Simulation summary

* a-Al₂O₃ slab with 7.2 surface OH per nm², reaction C4H7O2* + H* → C3H8 + CO2* at a full inhibitor layer of butanoic acid (bound by nPrCOOH + OH* → C4H7O2* + H2O; 4.5 per nm²), cell footprint 1.11 nm²: transition-state theory on rev-vdW-DF2//r2SCAN+rVV10 (remark: r2SCAN+rVV10 missed its lab check on layers' densities and losses; one patch of a glass that a learned potential made; the slab has a lower form; with estimated vibrations) log10 of the forward rate coefficient in s⁻¹ at 250 °C -9.5